GaY3C (space group Pm-3m, No. 221), (110) facet; r2SCAN meta-GGA; surface energy σ: 1.27 J m-2
Bi3O2Cl2F3 (space group P-1, No. 2), (101) facet; r2SCAN+rVV10; surface energy σ: 0.37 J m-2
Heusler AlNbNi2, (311) facet, treated as non-magnetic; r2SCAN meta-GGA; surface energy σ: 2.48 J m-2
CsCl-type InLa (space group Pm-3m, No. 221), (211) facet; r2SCAN meta-GGA; surface energy σ: 0.87 J m-2
PdY2Si3 (space group P6/mmm, No. 191), (10-11) facet; r2SCAN meta-GGA; surface energy σ: 1.52 J m-2
SnAgLa (space group P63mc, No. 186), (10-12) facet; r2SCAN meta-GGA; surface energy σ: 0.94 J m-2
Cd3Y (space group Fm-3m, No. 225), (111) facet; r2SCAN meta-GGA; surface energy σ: 1.03 J m-2
Co2HfSi2 (space group I4/mmm, No. 139), (103) facet, treated as non-magnetic; r2SCAN meta-GGA; surface energy σ: 2.15 J m-2